With r²SCAN, we obtain for SrV2O6 (C2/c) a highest phonon frequency of 1035 cm-1, a highest longitudinal phonon frequency at gamma of 1035 cm-1, a mean phonon frequency of 385 cm-1, a Debye temperature of the mean phonon frequency of 739 K, a widest phonon gap of 90 cm-1 and a zero point energy of 71.7 meV/atom.
With r²SCAN, we obtain for Cu2 Ge1 S2 Se1 (Imm2) (remark: may be too low, without LO-TO splitting) a highest phonon frequency of 399 cm-1.
With r2SCAN+U, we obtain for Cu2NiGeO4 (P2/m) a highest phonon frequency of 774 cm-1, a highest longitudinal phonon frequency at gamma of 742 cm-1, a mean phonon frequency of 361 cm-1, a Debye temperature of the mean phonon frequency of 692 K, a widest phonon gap of 17 cm-1 and a zero point energy of 67.1 meV/atom.
Calculations on Cu2(PO4)(OH) (P21/c) with r²SCAN yield a highest phonon frequency of 3623 cm-1, a highest longitudinal phonon frequency at gamma of 3623 cm-1, a mean phonon frequency of 578 cm-1, a Debye temperature of the mean phonon frequency of 1109 K, a widest phonon gap of 2489 cm-1 and a zero point energy of 107.5 meV/atom.
Calculations on ErBi2O4Cl (P4/mmm) with r²SCAN yield a highest phonon frequency of 600 cm-1, a mean phonon frequency of 261 cm-1, a Debye temperature of the mean phonon frequency of 501 K, a widest phonon gap of 0 cm-1, a zero point energy of 48.6 meV/atom and an isochoric specific heat at 298 K of 0.247 J/(g K).
Calculations on Bi1 O6 Sc1 Sr2 (P2_1/c) with r²SCAN yield a highest phonon frequency of 697 cm-1, a mean phonon frequency of 296 cm-1, a Debye temperature of the mean phonon frequency of 567 K, a widest phonon gap of 96 cm-1, a zero point energy of 55.0 meV/atom and an isochoric specific heat at 298 K of 0.391 J/(g K).
Calculations on Cr1 F6 Mn1 Sb1 (C2/c) with r2SCAN+U yield a highest phonon frequency of 537 cm-1 and a highest longitudinal phonon frequency at gamma of 537 cm-1.
With r²SCAN, we obtain for Ba7 Ir6 O19 (C2/m) (remark: has imaginary modes; may be too low, without LO-TO splitting) a highest phonon frequency of 688 cm-1.
With r²SCAN, we obtain for B4 Ba1 O12 Sb2 (C2/c) a highest phonon frequency of 1469 cm-1, a highest longitudinal phonon frequency at gamma of 1463 cm-1, a mean phonon frequency of 551 cm-1, a Debye temperature of the mean phonon frequency of 1057 K, a widest phonon gap of 167 cm-1 and a zero point energy of 102.5 meV/atom.
Calculations on lanthanum dititanate (La2Ti2O7) (C2/m) with r²SCAN yield a highest phonon frequency of 900 cm-1, a highest longitudinal phonon frequency at gamma of 900 cm-1, a mean phonon frequency of 337 cm-1, a Debye temperature of the mean phonon frequency of 646 K, a widest phonon gap of 127 cm-1 and a zero point energy of 62.6 meV/atom.
Calculations on Ca1 O6 Ru1 Sr1 Y1 (Pc) with r²SCAN yield a highest phonon frequency of 747 cm-1, a highest longitudinal phonon frequency at gamma of 747 cm-1, a mean phonon frequency of 317 cm-1, a Debye temperature of the mean phonon frequency of 608 K, a widest phonon gap of 110 cm-1 and a zero point energy of 58.9 meV/atom.
With r²SCAN, we obtain for rock-salt YN (Fm-3m) a highest phonon frequency of 576 cm-1, a highest longitudinal phonon frequency at gamma of 553 cm-1, a mean phonon frequency of 296 cm-1, a Debye temperature of the mean phonon frequency of 568 K, a widest phonon gap of 0 cm-1 and a zero point energy of 55.0 meV/atom.
Calculations on SrTiIrO6 (P312) with r²SCAN yield a highest phonon frequency of 715 cm-1, a mean phonon frequency of 353 cm-1, a Debye temperature of the mean phonon frequency of 677 K, a widest phonon gap of 55 cm-1, a zero point energy of 65.6 meV/atom and an isochoric specific heat at 298 K of 0.404 J/(g K).
With r2SCAN+U, we obtain for Fe2 O18 Se6 Sr3 (R-3c) a highest phonon frequency of 866 cm-1, a highest longitudinal phonon frequency at gamma of 866 cm-1, a mean phonon frequency of 346 cm-1, a Debye temperature of the mean phonon frequency of 664 K, a widest phonon gap of 108 cm-1 and a zero point energy of 64.3 meV/atom.
Calculations on K2NaAlP2 (Ibam) with r2SCAN+rVV10 yield a highest phonon frequency of 403 cm-1, a highest longitudinal phonon frequency at gamma of 402 cm-1, a mean phonon frequency of 192 cm-1, a Debye temperature of the mean phonon frequency of 369 K, a widest phonon gap of 11 cm-1 and a zero point energy of 35.8 meV/atom.
Calculations on Cu4HfSe4 (I-42m) with r²SCAN yield a highest phonon frequency of 276 cm-1, a highest longitudinal phonon frequency at gamma of 272 cm-1, a mean phonon frequency of 137 cm-1, a Debye temperature of the mean phonon frequency of 263 K, a widest phonon gap of 72 cm-1 and a zero point energy of 25.5 meV/atom.